aluminum arsenide [F$\bar{4}$3m], under negative hydrostatic pressure; RPBE; negative pressure −P at an average linear strain of 12%: 9.91 GPa; negative pressure −P at an average linear strain of 14%: 10.1 GPa; negative pressure −P at an average linear strain of 16%: 10.1 GPa; negative pressure −P at an average linear strain of 18%: 9.94 GPa; negative pressure −P at an average linear strain of 20%: 9.68 GPa
gallium antimonide [F$\bar{4}$3m], under negative hydrostatic pressure; RPBE; negative pressure −P at an average linear strain of 12%: 5.87 GPa; negative pressure −P at an average linear strain of 14%: 5.94 GPa; negative pressure −P at an average linear strain of 16%: 5.89 GPa; negative pressure −P at an average linear strain of 18%: 5.75 GPa